Computed values

When Th6AsSe2S3 [C2/m] is calculated with r²SCAN, the average atomic basin volume of thorium from Bader analysis is 23.6 Å³, the average atomic basin volume of arsenic from Bader analysis is 29.4 Å³, the average atomic basin volume of selenium from Bader analysis is 28.1 Å³ and the average atomic basin volume of sulfur from Bader analysis is 24.2 Å³.
When Zr5Zn3 [Cmmm] is calculated with r²SCAN, the average atomic basin volume of zirconium from Bader analysis is 18.6 Å³ and the average atomic basin volume of zinc from Bader analysis is 21.3 Å³.
When Ta3W [Pm-3n] is calculated with r²SCAN, the average atomic basin volume of tantalum from Bader analysis is 16.4 Å³ and the average atomic basin volume of tungsten from Bader analysis is 21.9 Å³.
We ran r2SCAN+rVV10 on Sr4BiNTe [I4mm] and found that its average atomic basin volume of strontium from Bader analysis is 20.7 Å³, its average atomic basin volume of bismuth from Bader analysis is 60.8 Å³, its average atomic basin volume of nitrogen from Bader analysis is 20.6 Å³ and its average atomic basin volume of tellurium from Bader analysis is 55.4 Å³.